First-principles data

Within r²SCAN+rVV10, Sr2Hf7O16 (R-3) is found to have a theoretical energy gap of 5.00 eV.
Within an optimally tuned hybrid with spin-orbit coupling, SrAlGeH (P3m1, #156) is found to have a theoretical energy gap of 1.14 eV.
When MgTi2O5 (Cmcm) is measured, the band gap is 3.4 eV (pseudobrookite). karrooite (MgTi2O5) (Cmcm) was studied in HSE, where its theoretical energy gap equals 4.48 eV.
In3GaN4 (Cm) was studied in HSE, where its theoretical energy gap equals 1.06 eV.
Y7Al24WO48 (C2, #5) was studied in HSE, where its theoretical energy gap equals 3.35 eV.
GaOF (Pmn2_1, #31) was studied in HSE, where its theoretical energy gap equals 4.15 eV.
In experiments on GaP (F-43m), the band gap is 2.26 eV (zinc blende, indirect). Within DD-r²SCANH with spin-orbit coupling, GaP is found to have a theoretical energy gap of 2.33 eV.
Within r²SCAN+D4, Ge3Te4 (R-3m, #166) is found to have a theoretical energy gap of 0.00 eV.
Within DD-r²SCANH with spin-orbit coupling, Ba3Sb2O8 (R-3m, #166) is found to have a theoretical energy gap of 6.09 eV.
Li4Pd3Ga (R3m) was studied in r²SCAN, where its theoretical energy gap equals 0.00 eV.
P4O7 (P2_1/c, #14) was studied in an optimally tuned hybrid, where its theoretical energy gap equals 7.15 eV.
In2TiO5 (Pnma, #62) was studied in HSE, where its theoretical energy gap equals 3.74 eV.
Within r²SCANh, BaSr15In16O40 (P1) is found to have a theoretical energy gap of 2.21 eV.
Within TASK, ZnAlON (Pca2_1, #29) is found to have a theoretical energy gap of 3.57 eV.
Within HSEsol, Cs12Hg11ZnSb12Se36 (Cm, #8) is found to have a theoretical energy gap of 1.56 eV.
BaSb2B2O7 (R32, #155) was studied in HSE, where its theoretical energy gap equals 3.58 eV.
Within r²SCAN, FeGa8(BF3)(BF4)7 (P1) is found to have a theoretical energy gap of 1.41 eV.
Within r²SCAN0, cubic MgZrF6 is found to have a theoretical energy gap of 10.57 eV.
Within r²SCAN+rVV10, Ba3Sb4 (Fdd2, #43) is found to have a theoretical energy gap of 0.57 eV.
Within HSE, MgAl2GeN4 (Pc) is found to have a theoretical energy gap of 4.61 eV.
Within HSE, BaGa2As2 (P2_1/c, #14) is found to have a theoretical energy gap of 1.72 eV.
spinel CdAl2O4 was studied in an optimally tuned hybrid with spin-orbit coupling, where its theoretical energy gap equals 5.70 eV.
Ag4HgGe2S7 (Cc, #9) was studied in HSE, where its theoretical energy gap equals 1.66 eV.
Li2Pb2S3 (P-3m1, #164) was studied in HSE, where its theoretical energy gap equals 1.62 eV.